LC-ωPBE-D3(BJ)/SMD//B3LYP-D4 gives Hf–O bond cleavage by HF in the hafnium silicate cluster model HfF3-OSi(OH)3 in aqueous solution (3 additional explicit water molecules, 1 M etchant, pathway in which the metal first binds the incoming group) (remark: this method missed its lab check; the change with temperature is unreliable; the metal has fewer neighbors than in many solids, so may react far more easily than its film; the metal may hold too few waters; ωB97M-V's barriers on metals are below measured ones; forms with a further bridge, which can be much lower, were left out) a log10 of the Eyring rate per bond in s⁻¹ (80 °C, 1 mol/L of etchant) of 6.9.

PBE0-D3(BJ)/SMD//B3LYP-D4 gives the wet-etch step in which aqueous F⁻ breaks the Ge-Si bond of the SiGe cluster model GeH(SiH3)2-SiH3 (reactants plus 3 explicit H2O, etchant conc. 1 M, direct non-adduct route) (remark: this method missed its lab check; the change with temperature is unreliable; ωB97M-V's barriers for Ge and SiGe are far above those from measured etch rates) a log10 of the Eyring rate per bond in s⁻¹ (80 °C, 1 mol/L of etchant) of -15.4.

r²SCAN-D4/SMD//B3LYP-D4 predicts that the aqueous cleavage of the Ge-O bond of GeH(GeH3)2-OH (a cluster model of germanium) by H2O2 (keeping its O-O bond) (3 added explicit waters, c(etchant) = 1 mol/L, along the associative path) (remark: this method missed its lab check; the change with temperature is unreliable) has a log10 of the Eyring rate per bond in s⁻¹ (80 °C, 1 mol/L of etchant) of -0.6.

LC-ωPBE-D3(BJ)/SMD//B3LYP-D4 gives the aqueous Si–Ge cleavage reaction between HF2⁻ and Si(OSiH3)(GeH3)2-GeH3 (a molecular model of SiGe with a native oxide overlayer) (3 added explicit waters, c(etchant) = 1 mol/L, along the associative path) (remark: this method missed its lab check; the change with temperature is unreliable; rough, as its top isn't a saddle; ωB97M-V's barriers for Ge and SiGe are far above those from measured etch rates) a log10 of the Eyring rate per bond in s⁻¹ (80 °C, 1 mol/L of etchant) of -1.4.

ωB97M-V/C-PCM//B3LYP-D4 gives the wet chemical oxidation of the Si-Ge bond in SiGe (cluster model Si(GeH3)F2-GeH3) by aqueous H2O2 (microsolvated by 3 additional H2O, c(etchant) = 1 mol/L, oxidation in multiple steps) (remark: this method missed its lab check; the change with temperature is unreliable; ωB97M-V's barriers for Ge and SiGe are far above those from measured etch rates) a log10 of the Eyring rate per bond in s⁻¹ (80 °C, 1 mol/L of etchant) of -1.5.

PBE0-D3(BJ)/SMD//B3LYP-D4 gives Si–H oxidation in Si(SiH3)3–H (Si cluster model) by H2O2(aq) (microsolvated by 3 additional H2O, c(etchant) = 1 mol/L, oxidation in multiple steps) (remark: this method missed its lab check; the change with temperature is unreliable) a log10 of the Eyring rate per bond in s⁻¹ (80 °C, 1 mol/L of etchant) of -9.3.

PBE0-D3(BJ)/SMD//B3LYP-D4 gives the attack of HF2⁻, accompanied by NH4⁺, that cleaves the Si–O bond of Si(OH)F2-OSi(OH)3 (a molecular model of SiO2) in water (1 M pre-complexed etchant, +3 explicit H2O, associative route) (remark: this method missed its lab check; the change with temperature is unreliable) a log10 of the Eyring rate per bond in s⁻¹ (80 °C, 1 mol/L of preassociated etchant) of 5.8.

PBE0-D3(BJ)/SMD//B3LYP-D4 predicts that the aqueous cleavage of the Ge-Ge bond of Ge(GeH3)(OH)2-GeH3 (a cluster model of germanium) by F⁻ with NH4⁺ (1 M pre-complexed etchant, +3 explicit H2O, associative route) (remark: this method missed its lab check; the change with temperature is unreliable; ωB97M-V's barriers for Ge and SiGe are far above those from measured etch rates) has a log10 of the Eyring rate per bond in s⁻¹ (80 °C, 1 mol/L of preassociated etchant) of -5.2.